According to PBEsol on HSE06 geometries, Cr_Zr in monoclinic zirconia (charge +1, spin 1/2, about C1 symmetry, nucleus: Zr with 7 O at 2.06 to 2.31 Å, 3.33 Å from the atom with the most spin) (remark: hardly checked against measurements for such a metal; the isotropic part lacks core polarization) has a ⁹¹Zr anisotropic hyperfine coupling constant b (A∥ = a + 2b) of -1.25 MHz.

At the hybrid DFT (HSE06) level, Pt_Hf in ordered Hf₀.₅Zr₀.₅O₂ (space group Pc, no. 7) (polar orthorhombic phase, Hf and Zr in alternate (001) planes, charge -3, spin 1/2, about C1 symmetry, nucleus: Zr with 7 O at 2.02 to 2.33 Å and 1 Pt at 2.77 Å, 2.77 Å from the atom with the most spin) (remark: hardly checked against measurements for such a metal; this charge is never the stable one; the isotropic part lacks core polarization) shows a ⁹¹Zr anisotropic hyperfine coupling constant b (A∥ = a + 2b) of -1.06 MHz.

At the hybrid DFT (HSE06) level, the Zr_Al–Ca_Al center in α-alumina (charge +2, spin 1, about C1 symmetry, nucleus: Zr with 6 O at 2.00 to 2.10 Å, part of the defect, 5.35 Å from the atom with the most spin) (remark: the isotropic part lacks core polarization) shows a ⁹¹Zr anisotropic hyperfine coupling constant b (A∥ = a + 2b) of -0.05 MHz.

At the DD-PBE0 on HSE06 geometries level, Al on Si's site next to interstitial H in ZrSiO4 (space group I41/amd) (charge +1, spin 1/2, about C1 symmetry, nucleus: Zr with 8 O at 2.06 to 2.32 Å, 2.23 Å from the atom with the most spin) (remark: the isotropic part lacks core polarization) shows a ⁹¹Zr anisotropic hyperfine coupling constant b (A∥ = a + 2b) of 0.56 MHz.